Calculated properties

pristine Au(111), ordered monolayer of the phosphonic acid C11H25O4P (R-PO(OH)2 → RPO3H* + ½ H2, R = 11-hydroxyundecyl), areal density 3.43 nm⁻², 1-molecule supercell by optB88-vdW on rev-vdW-DF2 geometries (remark: not checked against measurements; without the herringbone reconstruction) -> monolayer formation energy per molecule from the uncoated substrate and the vapor (negative values favorable) -1.79 eV
Si-Cl bond cleavage in Si(SiH3)3-Cl (cluster model of halogen-etched Si) by aqueous HF2⁻, no extra explicit H2O, [etchant] = 1 M, associative mechanism by PBE0-D3(BJ)/SMD//B3LYP-D4 (remark: this method missed its lab check; rough, as its top isn't a saddle; with so few waters the barrier may be far off) -> Gibbs energy of activation at 25 °C taken as the largest increase from the reactants or any preceding minimum 31.4 kJ mol⁻¹, log10 of the pseudo-first-order Eyring rate constant per bond in s⁻¹ at 25 °C and 1 mol/L etchant 7.3
substitutional Zr on the W site in amorphous W39Si23N38, mean value over the sites sampled by PBEsol on r²SCAN geometries (remark: not checked against measurements; a learned potential made the glass) -> ΔE_sub, reference: bulk Zr, bulk W -1.87 eV
Si2Cl6 adsorbate on a Mo/Si-terminated (110) slab of tetragonal MoSi2 by r²SCAN+rVV10//rev-vdW-DF2 (remark: the same calculation in rev-vdW-DF2 missed its lab check on binding energies) -> harmonic-oscillator adsorption free energy at 10 Pa, 200 °C -0.60 eV, harmonic-oscillator adsorption free energy at 10 Pa, 300 °C -0.33 eV, harmonic-oscillator adsorption free energy at 10 Pa, 400 °C -0.06 eV
amorphous In-Zn-O with In:Zn = 1:2, O atom (neighbours Zn at 2.02 Å (which has 4 O), Zn at 2.06 Å (4 O), Zn at 2.09 Å (4 O), In at 2.12 Å (5 O); 2.34 Å from the defect) at an O vacancy (charge +2; the missing O was bonded to 3 In and 2 Zn; nearest metals Zn at 2.2 Å, In at 2.4 Å, In at 2.4 Å, Zn at 2.4 Å and In at 2.6 Å), 1 eV broadening, energies calibrated against the measured ZnO peak by r²SCAN with half a core hole (remark: such values missed their lab check; a learned potential made the glass) -> O K-edge XANES onset energy at σ = 0.25 Mb 531.45 eV, O K-edge XAS centroid (528–548 eV) 538.62 eV, O K-edge XAS peak position (1st of 3 peaks) 534.0 eV, O K-edge NEXAFS peak energy (2nd peak out of 3) 538.1 eV, hν at O K-edge XAS peak 3 of 3 544.4 eV
the aqueous cleavage of the Ge-O bond of Ge(GeH3)(OH)2-OGeH3 (a cluster model of germanium's native oxide) by water, 3 further explicit waters, in pure water, associative path by ωB97M-V/SMD//B3LYP-D4 (remark: this method missed its lab check) -> Gibbs energy of activation at 25 °C taken as the largest increase from the reactants or any preceding minimum 90.8 kJ mol⁻¹, lg(k/s⁻¹) per bond from Eyring theory in pure H2O at 25 °C -3.1
amorphous SiO2 with 4.1 OH per nm², band of the bend of OH bonded to Si (the lower in wavenumber of 2 such; 2 modes per cell) at the reacting site before the step O-H* + O-HfBr3* → (O)2HfBr2* + HBr (earlier: HfBr4 binds at O-H and loses Br as HBr), 1.5 nm² cell by rev-vdW-DF2 (remark: not checked against measurements; one small patch, and a learned potential made the glass) -> out-of-plane IR intensity per cell 15 km/mol
o-hafnium oxide [Pca21], N_O-Si_Hf associate, charge +1, at a 3-fold site of O, C1 symmetry, atom: the defect's Si, with 3 O and 1 N as neighbours by r²SCAN -> Einstein frequency along the stiffest axis (all other atoms fixed) 658 cm^-1, second-highest vibrational wavenumber from the single-atom partial Hessian (all other atoms frozen) 598 cm^-1, Einstein wavenumber along the softest principal axis (all other atoms fixed) 494 cm^-1
wurtzite gallium nitride, Fe_Ga-In_Ga associate, charge +1, spin 2, about Cs symmetry, nucleus: Ga with 4 N at 1.93 to 1.99 Å, 3.24 Å from the atom with the most spin, mean of 2 alike by PBEsol on HSE06 geometries (remark: the isotropic part lacks core polarization) -> gallium-69 contact hyperfine constant 11.3 MHz, Ga-69 dipolar hyperfine constant A_dip (A∥ = A_iso + 2A_dip) 1.31 MHz
H-containing Si vacancy near the interface of Si4O5N2 on (001) Si, 3.4 Å from interface 1 on the Si side by HSE06 (remark: one site in one model; shallow levels aren't counted) -> stable charge state q for E_F = E_V (Si) 1 e, equilibrium charge state at E_F = E_C in Si -1 e
4H-silicon carbide, Cl_C-N_C associate, 4H polytype, charge -1, spin 1/2, on the hexagonal site of C and the hexagonal site of C, about C1 symmetry, nucleus: Si with 4 C at 1.88 to 1.90 Å, 2.68 Å from the atom with the most spin by r²SCAN on HSE06 geometries -> Voronoi spin population of the atom 0.060 electrons
an extra Rh atom in amorphous Zr2Al2O7, Fermi level at mid-gap by HSE06 on r²SCAN geometries (remark: not checked against measurements; a learned potential made the glass) -> energetically favored charge state 1 e
Zn/Ti co-substituted GaN in the layered hexagonal phase, kept flat, with cation-site fractions of 16.7% and 16.7%, respectively, epitaxial constraint: wurtzite-phase (0001), biaxial strain -2%, single quasirandom configuration, Ga32Zn8Ti8N48 by PBEsol (remark: the same calculation in HSE06 missed its lab check) -> calculated E_gap (counting any defect levels) 1.29 eV
Si-Br bond cleavage in Si(SiH3)3-Br (cluster model of halogen-etched Si) by aqueous OH⁻, 6 added explicit waters, c(etchant) = 1 mol/L, associative path instead of the lowest path located by LC-ωPBE-D3(BJ)/SMD//B3LYP-D4 (remark: this method missed its lab check; rough, as a constrained structure stands in for a saddle) -> Gibbs energy of activation at 25 °C taken as the largest increase from the reactants or any preceding minimum 35.8 kJ mol⁻¹
SiH3CH3* dissociation into SiH2CH3* and H* on the Si-terminated (112) surface of tetragonal WSi2 with 18.5 preadsorbed W atoms per nm², 1.24 nm² surface supercell by harmonic transition-state theory on rev-vdW-DF2 (remark: this method missed its lab check on clean surfaces' barriers; the barrier may be far too high, as the path may not begin at the reactant's lowest pose; the layer is metastable; the barrier may be far too high, as the top wasn't joined to the reactant; no saddle, as the path falls straight to the products) -> log10 of the reactive sticking coefficient at 300 °C 0.0
polar orthorhombic (Pca21) ZrO2 with Ge on 3.12% of the cation sites and Sn on 3.12% of the cation sites, 0 GPa, Zr30GeSnO64 quasirandom supercell, single configuration, single domain, 1-axis on the long axis, 3-axis on the polarization vector as defined from cubic fluorite by HSE06 (remark: not checked against measurements) -> piezoelectric tensor component d33 -2.2 pm/V, piezoelectric tensor component d31 -8.5 pm/V, piezoelectric tensor component d32 -2.3 pm/V, piezoelectric tensor component d15 -7.7 pm/V, piezoelectric tensor component d24 9.4 pm/V, d33,f piezo coefficient of a clamped thin film (c-axis direction) -4.53 pm/V
MgZn3Se4 [P-43m], Cr_i, alloy with an ordered atomic arrangement by r²SCAN with HSE06 band edges (remark: a lower state may be missing; a further charge may be stable) -> highest stable defect charge state 2 e, lowest charge state that is stable 0.00 e
anatase TiO2:Be,Sb (1 Be and 2 Sb at Ti sites, 16-formula-unit cell), most stable of the configurations tested, unstressed, P1 space group, axes in the ideal anatase setting with a ≤ b by PBEsol (remark: the same calculation in PBEsol on the r2SCAN+rVV10 structure missed its lab check) -> a-axis high-frequency permittivity ε_∞ 6.03, ε_∞ along b 5.97, optical dielectric constant along the c axis 5.71
hexagonal lanthanum oxide, N_O-Si_La associate, charge -1, spin 1/2, on the O site with 4 La at a mean 2.39 Å, about C1 symmetry, nucleus: La with 7 O at 2.32 to 2.74 Å, 6.71 Å from the atom with the most spin by PBEsol on HSE06 geometries (remark: this charge is never the stable one; the cell is far too small for this state; the isotropic part lacks core polarization) -> isotropic HFCC for lanthanum-139 24.3 MHz, axial component T of the ¹³⁹La A-tensor (A∥ = a_iso + 2T) -0.39 MHz
HZO [Pc], N_i, net spin moment: 1 μB for charge +2, 0 μB for charge +1, metastable defect configuration for charge +1 by HSE06 + one-dimensional multiphonon theory (remark: the host also self-traps holes; from an extrapolated curve; such values missed their lab check badly, and real capture can be far faster) -> hole capture cross-section σ_p at 300 K via direct multiphonon emission, defect charge q = +1 before capture 6e-16 cm², hole capture cross-section σ_p at 150 K via direct multiphonon emission, defect charge q = +1 before capture 2e-16 cm², hole capture cross-section σ_p at 450 K via direct multiphonon emission, defect charge q = +1 before capture 9e-16 cm², nonradiative hole capture coefficient at 300 K, direct multiphonon emission, for a centre initially in charge state +1 4.4e-09 cm³/s, apparent activation energy E_σ for hole capture at charge +1, from the cross-section near 300 K 0.03 eV
gaseous SnH2(SiH3), name: dihydrido(silyl)tin by binary-encounter-Bethe (BEB) theory on G0W0 levels//ωB97X-D3(BJ) (remark: not checked against measurements) -> total electron-impact ionization cross section at 10 eV 0.392 Å², total electron-impact ionization cross section at 12 eV 1.10 Å², total electron-impact ionization cross section at 15 eV 2.90 Å², total electron-impact ionization cross section at 20 eV 5.69 Å², total electron-impact ionization cross section at 30 eV 8.89 Å², total electron-impact ionization cross section at 50 eV 10.4 Å²
amorphous Ga-Zn-O with Ga:Zn = 1:2, O atom (bonded to 2 Ga and 1 Zn; 1.77 Å from the defect) at interstitial H (charge -1; as a hydroxyl; nearest metals Zn at 2.4 Å, Ga at 2.6 Å, Zn at 2.6 Å, Ga at 2.6 Å and Zn at 3.0 Å) by r²SCAN (remark: such values missed their lab check; a learned potential made the glass; metals trap two of the electrons, and in HSE06 such forms are almost never as stable as charge +1) -> C_Q (e²qQ/h) of ¹⁷O 4.26 MHz, asymmetry parameter η of the electric field gradient tensor 0.85
zinc-blende AlAs [F-43m], C on As's site next to a vacancy of As, charge 0, Cs symmetry, local vibrational mode: the 10th highest of 11 found about its light atoms, mostly of atoms other than the defect's C, in a phonon gap by r²SCAN (remark: its lab check passed, but had no case like this; the defect has a further local mode, which wasn't calculated) -> harmonic isotope shift ν(¹³C) − ν(¹²C) for substitution of the defect C atom -1.1 cm^-1
bare Cu(111) surface, band of the symmetric Ru-C stretch of CH bonded to two C and Ru (one mode per cell) at the reacting site after the step RuCp2 → Ru(C5H5)* + C5H5*, 0.9 nm² supercell by PBEsol (remark: not checked against measurements; the product may have lower forms) -> out-of-plane IR intensity per cell 3.0 km/mol